Crystal & Case & Method & Remark & Initial-state In 1s binding energy relative to the average for indium in the defect-free film [eV] \\
\hline
a-InGaZnO$_4$ at a low density of 5.53 g/cm³ & In atom (neighbours O at 2.10, 2.11, 2.12, 2.12 and 2.30 Å; nearest metal Zn at 2.93 Å), quenched, defect-free, sample ID 7 & r²SCAN & not checked against measurements; a learned potential made the glass & 0.32 \\